{"compound": "O interstitial near the o-Hf0.5Zr0.5O2(100)/a-Al2O3 interface", "system": "4.4 Å deep in the amorphous Al2O3 measured from interface #1, number of Al bonds 3 for charge 0 e and 3 for charge -2 e", "method": "HSE", "remark": "one site in one model; a metastable level; the defect moves or rebonds away from this site; a charge may be bound only by the small cell; its depth differs with its charge; this method missed its lab check", "ε(0/-1) − E_VBM (orthorhombic Hf0.5Zr0.5O2) [eV]": 3.03, "(0/-1) thermodynamic charge transition level referenced to the conduction-band minimum of orthorhombic Hf0.5Zr0.5O2, positive downward [eV]": 2.54, "0/-1 trap level above the valence band edge of amorphous Al2O3 [eV]": 2.60, "energy from the 0/-1 transition level up to the amorphous Al2O3 CBM [eV]": 2.84}
{"compound": "H interstitial near the o-Hf0.5Zr0.5O2(100)/a-SiO2 interface", "system": "host a-SiO2, depth from interface 1: 1.8 Å, bonded neighbors: 1 O at q = +1, 1 Si at q = -1", "method": "r²SCAN", "remark": "one site in one model; a metastable level in HSE06; the H stays a proton, with its electrons on the stack's own atoms; its depth differs with its charge; the same calculation in HSE06 missed its lab check", "ε(0/-1) − E_VBM (orthorhombic Hf0.5Zr0.5O2) [eV]": 1.76}